Computed values

PdCoLaSi$_{2}$ in I$\bar{4}$m2 by r2SCAN meta-GGA → minimum Co–Si interatomic distance 2.42 angstrom, minimum Pd–Si interatomic distance 2.42 angstrom, minimum La–Si interatomic distance 3.22 angstrom
ThGeO4 in I41/a by HSE06 hybrid DFT → calculated smallest valence-to-conduction band separation at the same k-point 6.08 eV, calculated E$_{gap}$ with SO coupling 6.03 eV, calculated minimum direct band gap with spin-orbit coupling 6.03 eV
MoMgB4 in Immm, No. 71 by r2SCAN meta-GGA → ΔH$_{f}$ -0.35 eV/atom
PaCr$_{2}$CdO$_{8}$ in I$\bar{4}$m2 by r2SCAN+U → net magnetic moment μ 0.25 μ_B/atom
AlTl$_{2}$LiCl$_{6}$ in Fm$\bar{3}$m by r2SCAN meta-GGA → ΔH$_{f}$ -1.62 eV/atom
V7Rh in I4/mmm by r2SCAN meta-GGA (remark: metallic, and in good metals electrons carry most of the heat) → K/μ 3.13, longitudinal speed of sound 6.49 km/s, S-wave velocity V$_{S}$ 3.07 km/s, Debye-averaged speed of sound 3.46 km/s, Θ$_{D}$ 436 K, κ$_{ph}$,min 1.3 W/(m·K)
CoLi$_{2}$GeS$_{4}$ in Pc by r2SCAN meta-GGA → 44 component of the elastic stiffness tensor in Voigt notation 23.9 GPa, 55 component of the elastic stiffness tensor in Voigt notation 22.2 GPa, 66 component of the elastic stiffness tensor in Voigt notation 16.8 GPa, 15 component of the elastic stiffness tensor in Voigt notation 0.0 GPa, 25 component of the elastic stiffness tensor in Voigt notation -0.2 GPa, 35 component of the elastic stiffness tensor in Voigt notation 0.9 GPa
OsNaKCl$_{6}$ in P312 by r2SCAN+rVV10 shifted to the HSE06 gap → static index of refraction (electronic only) 1.83, high-frequency relative permittivity 3.34, index of refraction n for 589 nm light 1.94, birefringence in the long-wavelength limit 0.041, birefringence Δn at 589 nm 0.216, direct optical absorption onset E$_{onset}$ at 1 μm⁻¹ 1.64 eV
NpCs$_{3}$F$_{7}$ in Cm by r2SCAN+U → ΔH$_{f}$ -3.48 eV/atom
CuRhHfMg in F$\bar{4}$3m by r2SCAN meta-GGA → interband ε$_{2}$ at 0.5 eV 112, interband ε$_{2}$ at 0.75 eV 42, interband ε$_{2}$ at 1 eV 23, interband ε$_{2}$ at 1.25 eV 11, interband ε$_{2}$ at 1.5 eV 7.1, interband ε$_{2}$ at 2 eV 7.0
MoZr$_{2}$ in Fd$\bar{3}$m by r2SCAN meta-GGA → R(450 nm) 61 %, R(550 nm) 63 %, R(633 nm) 66 %, R(650 nm) 67 %
RhRuTa$_{6}$ in I4/mmm by r2SCAN meta-GGA → average Bader charge of Ta 0.42 e, average Bader charge of Ru -1.25 e, average Bader charge of Rh -1.27 e